| Formula | Symmetry | Method | Remark | Li4Mg2SiGeO8–Li4Zn2SiGeO8 mixing energy (Pm endmembers as reference) [meV per atom] |
|---|---|---|---|---|
| Li4MgZnSiGeO8 | Pm | r²SCAN+D3(BJ) | doubtful: it includes the strain energy of another functional's geometry | 0.999 |